Compound; Space group; System; Method; Remark; Result
TaCu2Zn3; No. 123; -; r2SCAN+SOC; -; N(E) within ~0.2 eV of E_F 0.337 states/eV per atom
PdF4 (palladium tetrafluoride); No. 64; nanosheet, 3-layer slab; LDA; -; N(E) within ~0.2 eV of E_F 0.612 states/eV per atom
AuAg4; -; (001)-oriented film, ~10 Å thick ({100} of the parent cubic lattice), outermost Ag replaced by Cu; GGA-PBEsol; -; N(E) within ~0.2 eV of E_F 0.252 states/eV per atom
BaAg2Al; -; (11-20)-oriented film, film thickness ~11 Å, plane indexed on the ordered lattice, Au replacing the outermost Ag atoms; r²SCAN; -; N(E) within ~0.2 eV of E_F 0.671 states/eV per atom
(110) UAu2Al2 surface; No. 67; 4.3-Å-thick slab; LDA; not the ground state; "N(E) within ~0.2 eV of E_F 2.482 states/eV per atom; electron spin polarization in an energy window around E_F 65.52 %"
TaVGe; No. 129; -; r²SCAN; -; N(E) within ~0.2 eV of E_F 0.535 states/eV per atom
(110) Ta2VFe surface; No. 225; 8.7-Å-thick slab; HISS; -; N(E) within ~0.2 eV of E_F 0.558 states/eV per atom
(110) Hf3Zr6N surface; No. 36; 8.3-Å-thick slab; r²SCAN; -; N(E) within ~0.2 eV of E_F 0.971 states/eV per atom
(10-10) HfNi3Zn2 surface; No. 164; 3.6-Å-thick slab; GGA-PBEsol; -; N(E) within ~0.2 eV of E_F 0.469 states/eV per atom
(010) Ca6PdAu5 surface; No. 65; 22.6-Å-thick slab; HISS; -; N(E) within ~0.2 eV of E_F 0.525 states/eV per atom
(110) TiTaNbIr surface; No. 216; 11.2-Å-thick slab; MS-B86bl; -; N(E) within ~0.2 eV of E_F 0.926 states/eV per atom
PtAg5; P4/mmm; -; GGA-PBEsol; -; N(E) within ~0.2 eV of E_F 0.339 states/eV per atom
(10-11) Rh2ZnSn4 surface; No. 166; 7.4-Å-thick slab; GGA-PBEsol; -; N(E) within ~0.2 eV of E_F 0.540 states/eV per atom
(110) SrAg2Al2 surface; No. 129; 6.6-Å-thick slab; HSE12s; doubtful; N(E) within ~0.2 eV of E_F 0.434 states/eV per atom
BaCo2Ga5; Immm; (010) surface, 6.9 Å film; r²SCAN; doubtful; N(E) within ~0.2 eV of E_F 0.456 states/eV per atom
(110) VCr2Mn surface; No. 216; 10.0-Å-thick slab; r2SCAN+rVV10; doubtful: the run may have ended in a false, metastable or unconverged electronic or spin state; "N(E) within ~0.2 eV of E_F 0.654 states/eV per atom; electron spin polarization in an energy window around E_F 28.73 %; largest local magnetic moment (spin contribution) 3.652 Bohr magnetons"
Y4SiSe3; I4/mmm; (100) surface, 11.4 Å film; GGA-PBEsol; -; N(E) within ~0.2 eV of E_F 0.302 states/eV per atom
(11-20) Ru2CoAg surface; No. 156; 8.1-Å-thick slab; r²SCAN; -; "N(E) within ~0.2 eV of E_F 0.766 states/eV per atom; electron spin polarization in an energy window around E_F -11.94 %; largest local magnetic moment (spin contribution) 2.125 Bohr magnetons"
(100) LaNiGeN surface; No. 129; 5.7-Å-thick slab; GGA-PBEsol; -; N(E) within ~0.2 eV of E_F 0.469 states/eV per atom
Pt4Pd4Bi; I4/mmm; -; MS-PBEl; -; N(E) within ~0.2 eV of E_F 1.016 states/eV per atom
(110) Hf2AgCu surface; No. 99; 9.4-Å-thick slab; HSE; -; N(E) within ~0.2 eV of E_F 0.505 states/eV per atom
(11-20) BaRhZn2 surface; No. 160; 6.5-Å-thick slab; HSE; -; N(E) within ~0.2 eV of E_F 0.325 states/eV per atom
Ag2Al; No. 15; -; LDA; -; N(E) within ~0.2 eV of E_F 0.305 states/eV per atom
(110) HfMnIr2 surface; No. 225; 4.4-Å-thick slab; HSE; -; "N(E) within ~0.2 eV of E_F 0.373 states/eV per atom; electron spin polarization in an energy window around E_F 28.83 %; largest local magnetic moment (spin contribution) 4.421 Bohr magnetons"